First-principles data

HSE predicts that neutral Ag_Sc (next to 4 Ag and 9 Sc) in intermetallic Sc4RuAg (space group P4/mmm, No. 123) (24-atom supercell, referenced to the pure elements) (remark: doubtful: it includes the strain energy of another functional's geometry) has an energy of formation of 0.1 eV.
r²SCAN gives the (100) surface of ZrPt2Si2 (space group P4/nmm) (3.9 Å film) (remark: doubtful) a DOS within ~0.2 eV of E_F of 0.650 states/eV per atom.
r²SCAN predicts that Al_Zn in barium cobalt zinc nitride Ba2CoZnN (space group P4/mmm, No. 123) (1 out of 6) has a DOS within ~0.4 eV of E_F of 0.602 states/eV per atom.
rev-vdW-DF2 predicts that Hf_Zr in intermetallic ZrAl3 (space group C2/m, No. 12) (1 out of 8) (remark: doubtful: it includes the strain energy of another functional's geometry) has a ΔE_sub of 0.3 eV.
HSE predicts that Sc8As4S3 (space group C2/m, No. 12) has a DOS within ~0.4 eV of E_F of 0.347 states/eV per atom.
r²SCAN gives a Hg3STe2(010) slab (space group Cmc2_1, No. 36) (3.8 Å thick layer) an average nearest-neighbor distance of 2.590 Å, a film thickness measured between the outermost atomic centers of 2.230 Å and a separation of the closest pair of atoms of 2.487 Å.
HSE predicts that Zr3Co8Ni (space group Cm) has a DOS within ~0.4 eV of E_F of 0.413 states/eV per atom, a degree of spin polarisation around E_F of 7.72 % and a largest atomic spin magnetic moment of 1.998 μ_B.
HSE gives the (001) face of nickel silicide Ni5Si (space group Pmmn, No. 59) (9.8 Å thick layer) (remark: doubtful: the cells may be in different spin or electronic states, so their differences needn't come from the stated change) a work function of 4.1 eV.
HSE06+D3(BJ) gives Sb6S4Se2Te3 (space group Cm, No. 8) a computed minimum vertical band gap of 0.641 eV.
HSE gives the (100) face of sodium beryllium phosphide NaBeP (space group P4/nmm, No. 129) (5.6 Å thick layer) a valence band maximum below the vacuum level of 4.2 eV.
r2SCAN+SOC gives neutral V_Sc (next to 2 Al, 4 In and 6 Sc) in intermetallic Sc5In2Al (space group I4/mmm, No. 139) (cell size N_atoms = 32) a DOS within ~0.4 eV of E_F of 1.051 states/eV per atom.
BEEF-vdW gives the (001) face of copper tin bismuth selenide CuSnBiSe3 (space group P2_1/m, No. 11) (8.8 Å thick layer) (remark: doubtful: it includes the strain energy of another functional's geometry) a surface formation energy of 0.2 J/m2.
optB88-vdW predicts that a RbGeF2Cl(010) slab (space group P2_1/m, No. 11) (18.0 Å thick layer) has a valence band maximum below the vacuum level of 6.0 eV.
r²SCAN gives the (100) face of hafnium nitride Hf5N4 (space group I4/m, No. 87) (10.6 Å thick layer) a DOS within ~0.2 eV of E_F of 0.473 states/eV per atom.
HSE gives the (010) face of lithium calcium gallium nitride LiCaGaN2 (space group P2_1/c, No. 14) (6.9 Å thick layer) a surface formation energy of 1.4 J/m2.
GGA-PBEsol gives the zirconium platinum silicide ZrPtSi (space group Pnma, No. 62) a computed energy gap between occupied and unoccupied states of 0.000 eV.
DFT-LDA predicts that the palladium tin arsenide Pd5SnAs2 (space group Immm, No. 71) (remark: doubtful: it includes the strain energy of another functional's geometry) has an E_form of -0.4 eV per atom.
r2SCAN+D3(BJ)-ATM predicts that SnHgS2 (space group P-3m1) has a mean atomic volume of 26 Å^3/atom.
GGA-PBEsol gives S_Te (next to 2 Cd and 2 Mg) in magnesium cadmium telluride MgCd3Te4 (space group Amm2, No. 38) (1 out of 16) a ΔE_sub of -0.6 eV.
HSE gives neutral V_O (site 2 of 2) in scandium lead hafnium oxide Sc2PbHfO6 (space group R3, No. 146) (40-atom supercell, referenced to the pure elements) an energy of formation of 6.1 eV.
GGA-PBEsol predicts that Cd_In (3-fold site) in intermetallic Ba2AgIn2 (space group C2/m, No. 12) (1 out of 12) has a DOS within ~0.4 eV of E_F of 0.610 states/eV per atom.
GGA-PBEsol gives a thin (110)-oriented layer of intermetallic Fe4IrAl5 (t ≈ 8 Å, outermost Al atoms replaced with In) a DOS within ~0.2 eV of E_F of 0.837 states/eV per atom, a degree of spin polarisation around E_F of -31.06 % and a largest atomic spin magnetic moment of 2.119 μ_B.
HISS gives a LaSeCl(100) slab (space group Pnma, No. 62) (15.0 Å thick layer) (remark: doubtful: it includes the strain energy of another functional's geometry) a surface formation energy of 0.7 J/m2.
HISS gives the (110) surface of Y2ScCu3 (space group P4/mmm) (9.5 Å film) a DOS within ~0.2 eV of E_F of 0.699 states/eV per atom.
r²SCAN gives the (100) face of cadmium tin oxide Cd2SnO4 (space group C2/m, No. 12) (10.0 Å thick layer) a valence band maximum below the vacuum level of 6.4 eV.
HSE predicts that an intermetallic Pt3In8Ga(111) slab (space group Pm-3m, No. 221) (7.4 Å thick layer) has a DOS within ~0.2 eV of E_F of 0.325 states/eV per atom.
rVV10 predicts that a 2D sheet of Sb6SSe3Te5 (space group Cm, No. 8) (layer count 2) (remark: doubtful) has a valence band maximum below the vacuum level of 5.1 eV.
N12 gives intermetallic Mg4Cu2Zn (space group R-3m, No. 166) a computed E_g of 0.0 eV.
optB86b-vdW predicts that the (100) surface of NbAsO5 (space group P4/n) (13.2 Å film) has a valence band maximum below the vacuum level of 8.0 eV.
r²SCAN predicts that Zr_Y (3-fold site) in Y2PTe (space group R3m, No. 160) (1 out of 14) has a DOS within ~0.4 eV of E_F of 0.403 states/eV per atom.
DFT-LDA predicts that a neutral C interstitial in MgSc2Ge2 (space group P4/mbm) (30-atom cell, from the pure elements) (remark: doubtful: it includes the strain energy of another functional's geometry) has an energy of formation of 0.4 eV.
HSE gives Bi2Te2O7 (space group C2/m, No. 12) a computed E_g of 3.6 eV.